transition-state theory on optB88-vdW//r²SCAN+rVV10 run on methyl-terminated amorphous SiO2 with residual OH (2.8 Si-CH3 and 1.4 OH per nm²), a model of SiOCH, reaction O-H* + AlEt3 → O-AlEt2* + C2H6 (AlEt3 = triethylaluminium), 1.45 nm² surface unit cell, gas-phase pressure of 10 Pa (remark: r2SCAN+rVV10 missed its lab check on sticking probabilities; one patch of a glass that a learned potential made; the slab may have a lower form) finished: log10 of the net rate per site in s⁻¹, ignoring competing reactions (150 °C) = 4.4, log10 of the net rate per site in s⁻¹, ignoring competing reactions (250 °C) = 4.3, log10 of the net rate per site in s⁻¹, ignoring competing reactions (350 °C) = 4.3, log10 of the net rate per site in s⁻¹, ignoring competing reactions (450 °C) = 4.1
r²SCAN with semicore states run on a-InGaZnO4 model prepared by cooling at 3 K/ps, O atom (bonded to 1 In, 1 Ga and 1 Zn at 1.79 to 2.05 Å), quenched sample no. 2, free of defects (remark: such values missed their lab check; a learned potential made the glass) finished: quadrupole coupling C_Q of ¹⁷O = 4.49 MHz